When monoclinic NaSb(001) surface (P2_1/c) (16.4 Å slab) is calculated with LDA, the E_vac − E_CBM is 2.99 eV. We ran PBEsol+D3(BJ) on a 2D sheet of alpha-mercuric iodide (3L) and found that its E_vac − E_CBM is 4.71 eV. We ran HSE06@PBE on the (0001) surface of SiSn (P-6m2) (7.0 Å film, hydrogen-capped) and found that its E_vac − E_CBM is 3.72 eV. When a sheet of NbS2Cl2 (C2/m) (2 layers) is calculated with LDA, the E_vac − E_CBM is 4.30 eV. We ran PBE+D4 on tetragonal bismuth oxytelluride(101) surface (I4/mmm) (7.7 Å slab) and found that its E_vac − E_CBM is 3.29 eV. We ran PBE+D3(BJ) on rhombohedral ordered In0.5Al0.5P0.5As0.5(11-20) surface (R3m) (16.3 Å slab) and found that its E_vac − E_CBM is 3.95 eV. We ran PBE0@PBE on monoclinic ordered Mg0.75Cd0.25O(010) surface (C2/m) (7.7 Å slab) and found that its E_vac − E_CBM is 3.19 eV. We ran GGA-PBEsol on a 2D sheet of ordered PbS0.5Se0.5 (remark: doubtful) and found that its E_vac − E_CBM is 3.11 eV. When a 2D sheet of monoclinic ordered Sn0.5Ge0.5Se (P2_1/m) (1-layer slab) is calculated with HSE06@PBE, the E_vac − E_CBM is 3.76 eV. We ran GGA-PBE on rhombohedral GaLiAsI(11-20) surface (R3m) (12.4 Å slab) and found that its E_vac − E_CBM is 3.93 eV. We ran GGA-PBE on a (001)-oriented slab of scandium nitride (thickness ~11 Å, In replacing the outermost Sc atoms) and found that its E_vac − E_CBM is 3.68 eV. We ran GGA-PBE on orthorhombic GaIn2P2As(100) surface (Imm2) (4.2 Å slab) and found that its E_vac − E_CBM is 3.54 eV.